Computed values

Li$_2$BaPH [Cmcm, #63] by HSE06 → calculated direct band gap 1.909 eV
intermetallic RuIrCo [P3m1, #156] by LDA → DOS within ~0.2 eV of E$_F$ 1.052 states/eV per atom, spin polarization ratio near the Fermi energy 2.57 %, maximum spin magnetic moment on a single atom 1.459 μ_B
Na$_2$PbI$_4$ (sodium lead iodide) [Imma, #74], Imma-ordered, unlike-pair fraction 62% by r2SCAN → calculated band gap 1.80 eV
triclinic copper tungstate [P$\bar{1}$, #2], +1% uniaxial strain parallel to [001] by SOGGA → DOS within ~0.4 eV of E$_F$ 0.385 states/eV per atom, energy difference ΔE with respect to the unstrained lattice 0.130 meV atom⁻¹, uniaxial tensile stress (negative in compression) 0.770 GPa
CuAl2AsSe2 [I-4m2] by r2SCAN → formation energy -0.70 eV per atom
Nb$_3$MoSe$_2$Te$_6$ [P3m1, #156] by r²SCAN-L → DOS within ~0.4 eV of E$_F$ 0.671 states/eV per atom
Al$_5$N$_3$PBi [R3m, #160] by PBEsol → cell volume per atom 15.2 Å3/atom
CsTlLi2Br4 [I-42m] by HSEsol → calculated band gap 4.45 eV
intermetallic Ag$_8$Al$_3$Ga$_3$ [Pm, #6], Pm-ordered, unlike-pair fraction 29% by PET-OMat-S (machine-learned potential) → formation energy -0.03 eV per atom
intermetallic CaAuLi$_3$ [I4mm, #107] by MACE-MPA-0 (machine-learned potential) → cell volume per atom 23.0 Å3/atom
Rb$_2$TiCl$_5$ (rubidium titanium chloride) [P4/mmm, #123] by PBEsol → cell volume per atom 29.8 Å3/atom
Mg$_4$Ag$_3$Ge (magnesium silver germanide) [R$\bar{3}$m, #166] by SCAN → DOS within ~0.2 eV of E$_F$ 0.274 states/eV per atom